DFT results

Ga7P4As3 (space group R3m, rhombohedral) was studied in PET-OMAD-S (machine-learned potential), where its volume equals 21.2 A^3/atom.

Within LDA (VWN), Ga3NP2 (space group I-4m2, tetragonal) (uniaxial [001] strain of -2%) is found to have a calculated E_gap of 0.32 eV.

SnSb2Te4 (space group R-3m, rhombohedral) (uniaxial [1-100] strain of -0.5%) was studied in LC-ωPBE, where its calculated minimum direct energy gap equals 3.462 eV.

zinc-blende MgSe (+3% (001) biaxial strain) was studied in DFT-PBEsol, where its static relative permittivity equals 7.4.

Zr3Ti3Sn2Si (space group P-62m) was studied in DFT (r2SCAN), where its electronic density of states near the Fermi level (within about 0.2 eV) equals 0.515 states/eV per atom.

Within r²SCAN+rVV10, Al3GaN3P (space group P3m1, trigonal) is found to have a ΔEf of -0.98 eV/atom.

Within AM05, YScCd (space group I4mm) is found to have a volume of 24.6 A^3/atom.

PNO2F6 (space group C2/m, monoclinic) was studied in r²SCAN+rVV10 (remark: doubtful), where its directional harmonic mean hole mass ⟨1/mh*⟩⁻¹ equals 8.802 m0.

LuY3B4 (space group Cm, monoclinic) (+1.6% (001) biaxial strain) was studied in DFT (r2SCAN), where its volume equals 18.4 A^3/atom.

Ti2Ta3CN4 (space group P-6m2, hexagonal) was studied in DFT (r2SCAN), where its volume equals 10.6 A^3/atom.

GaInSSe2 (space group Cc, monoclinic) ((010)-plane biaxial strain: -1.5%, cell clamped out of plane) was studied in DFT-PBEsol (remark: doubtful), where its static relative permittivity equals 12.5.

Within DFT-PBEsol, Pt3Ag2Cu (space group P-3m1) is found to have an electronic density of states near the Fermi level (within about 0.2 eV) of 0.417 states/eV per atom, a GH of 68.74 GPa, a Young's modulus (Voigt–Reuss–Hill average) of 185.8 GPa, a single-crystal elastic constant C11 of 357.3 GPa, a single-crystal elastic constant C12 of 152.3 GPa and a single-crystal elastic constant C13 of 138.4 GPa.

Within DFT-PBEsol, Mg4GeSe4S (space group Cm, monoclinic) is found to have a calculated E_gap of 1.07 eV.

Within optB88-vdW, PtRuW2 (space group I4/mmm, tetragonal) is found to have a calculated E_gap of 0.00 eV.

PtRbCsH2 (space group R3m, rhombohedral) was studied in DFT (LDA), where its ΔEf equals -0.36 eV/atom.

CuRh2Ge (space group Fm-3m, cubic) was studied in SCAN, where its volume equals 12.9 A^3/atom.